Task: estimate the HSE06 result for Y on Hf's site next to interstitial H in HfO2 in Pca21 (charge -1, spin 1/2, about C1 symmetry, nucleus: O with 2 Hf at 2.01 to 2.04 Å and 1 Y at 2.29 Å, 2.37 Å from the atom with the most spin) (remark: this charge is never the stable one; the electron may be partly the host's own).
Answer: smallest-magnitude principal value of the ¹⁷O hyperfine tensor -7.69 MHz, principal component of A(¹⁷O) with the second-largest magnitude -7.85 MHz, ¹⁷O principal hyperfine coupling constant (largest in magnitude) -27.4 MHz and core-polarization contribution to the ¹⁷O isotropic hyperfine coupling constant 5.04 MHz

Task: estimate the r2SCAN on HSE06 geometries result for $\mathrm{Ru_{Al}}$ in AlN (charge 0, spin 1/2, about C1 symmetry, nucleus: Al with 4 N at 1.88 to 1.89 Å, 3.15 Å from the atom with the most spin) (remark: the isotropic part lacks core polarization).
Answer: isotropic component of the aluminum-27 hyperfine interaction 17.2 MHz and ²⁷Al dipolar hyperfine coupling b (A$_{∥}$ = a$_{iso}$ + 2b) 1.01 MHz

Task: estimate the r2SCAN+rVV10//rev-vdW-DF2 result for the reaction MoF6* → MoF5* + F* on Si-terminated tetragonal MoSi2(112) precovered with 4.8 I per nm² (1.24 nm² cell) (remark: the same calculation in rev-vdW-DF2 missed its lab check on clean surfaces' barriers; the surface itself rearranges; the layer rearranges into a higher form than its reference, and a lower one may exist; a ligand has nearly left the adsorbed molecule).
Answer: activation energy from the adsorbed reactant 0.27 eV

Task: estimate the r2SCAN result for a Ga atom (bonded to 4 O; to 5 O without the defect; 2.59 Å from the defect) at interstitial H (charge -1; as a hydroxyl; nearest metals Ga at 2.3 Å, Ga at 2.5 Å, Ga at 2.6 Å, Ga at 2.7 Å and Ga at 2.7 Å) in amorphous indium-gallium oxide (1:5 In:Ga) (remark: not checked against measurements; a learned potential made the glass; metals trap two of the electrons, and in HSE06 such forms are almost never as stable as charge +1; includes a lasting rearrangement of the glass; without the cell's charged background, about 0.2 eV higher per unit of positive charge; with the core hole its sign may differ).
Answer: initial-state chemical shift of the Ga 1s binding energy from its mean in the defect-free film -0.07 eV and ΔE$_{B}$(Ga 1s, initial state) with respect to the same site in the defect-free cell 0.22 eV

Q: What does HSE06 ΔSCF on r2SCAN+rVV10 geometries give for an Al atom (bonded to 3 O, and to O of the surface) of intact adsorbed Al(OMe)3 on hydroxylated α-Al$_{2}$O$_{3}$(0001) surface with 15.3 bridging OH groups per nm² (adsorbate coverage of 0.73 per nm²) (remark: not checked against measurements)?
A: The core-level Al 2p3/2 binding-energy shift (relative to Al bonded to 3 O in gaseous Al(OMe)3) is -1.99 eV.

Q: What does HSE06 on r2SCAN geometries give for an O atom (bonded to 1 In and 2 Ga; 3.74 Å from the defect) at an O vacancy holding two H (charge 0; as two H on metals; the missing O was bonded to 2 In and 2 Ga; nearest metals Ga at 2.2 Å, In at 2.3 Å, In at 2.4 Å, Ga at 2.5 Å and In at 3.4 Å) in a-In–Ga–Zn–O with cation ratio In:Ga:Zn = 2:3:1 (remark: such values missed their lab check; a learned potential made the glass)?
A: The oxygen-17 quadrupolar coupling C_Q is 5.92 MHz.

Task: estimate the r2SCAN+rVV10 result for Ruddlesden-Popper Sr$_{4}$Ti$_{3}$O$_{10}$ with 1 La_Sr + 1 Sc_Ti in a supercell of 2 formula units (lowest-energy ordering found, stress-free, space group P1, RP reference cell with a ≤ b) (remark: not checked against measurements; the Ruddlesden-Popper cell can't hold tilts that may lower it).
Answer: a-axis length 3.907 Å, b 3.913 Å, unit cell parameter c 28.325 Å, cell volume per formula unit 216.49 Å^3, mean octahedron–anion–octahedron bond angle 170.0 ° and maximum deviation from 90° of the angles between lattice vectors 0.2 °

Task: estimate the ωB97X-D3(BJ) result for the gas-phase reaction RuH(O)F$_{3}$ + H$_{2}$ → RuH$_{2}$(O)F$_{2}$ + HF (remark: a species has a lower, rearranged form).
Answer: ΔS$_{r}$(T = 298 K, P = 1 bar) 26.1 J/(mol K) and change in zero-point energy on reaction 10.9 kJ mol⁻¹

Task: estimate the PBEsol ΔSCF on r2SCAN+rVV10 geometries result for an O atom (bonded to W; one of 2 alike) of intact adsorbed WO2Cl2 on α-cristobalite SiO$_{2}$(101) slab with single (Q3) silanols at a coverage of 4.9 nm⁻² (adsorbate coverage of 0.61 per nm²) (remark: its lab check passed, but had no case like this).
Answer: O 1s core-level binding energy (CLBE, from the surface's pre-adsorption vacuum level, aligned to one measured peak) 537.33 eV and O 1s CLS relative to the substrate component -0.61 eV

Q: What does r2SCAN give for P_Si at the Si core of the Frank partial bounding an intrinsic stacking fault in SiC in P6$_{3}$mc, no. 186 (4H polytype, b = 1/4[0001], line direction ⟨11-20⟩, fault plane (0001), lowest-energy core found, one defect every 12.3 Å along the line)?
A: The shortest interatomic distance from P in the bulk crystal (charge state +1) is 1.82 Å and the Lowdin charge of P, bulk defect in charge state +1 is 1.30 e.

Task: estimate the DD-PBE0 on HSE06 geometries result for F on O's site next to P on Si's site in HfSiO4 in I41/amd (charge -1, spin 1/2, about C1 symmetry) (remark: this charge is never the stable one).
Answer: total spin population on the F atoms 0.03 electrons, total spin population on the Hf atoms 0.04 electrons, total spin population on the O atoms 0.37 electrons, total spin population on the P atoms 0.51 electrons and total spin population on the Si atoms 0.04 electrons

Q: What does HSE06 on r2SCAN+rVV10 geometries give for non-polar orthorhombic HfO$_{2}$ (space group Pbcn) doped with 3.12 cat.% Be and charge-balanced by oxygen vacancies on 1.56% of oxygen sites (ε$_{xx}$ = ε$_{yy}$ = -2% referred to the polar phase's (001) plane, this phase's own lowest-energy orientation, one SQS realization, Hf$_{31}$BeO$_{63}$) (remark: not checked against measurements)?
A: The energy of the highest filled state with respect to the polar Pca2_1 film's, with the anions as the alignment reference is -0.20 eV and the ΔE$_{CBM}$ vs polar Pca21 film (anion alignment) is 0.07 eV.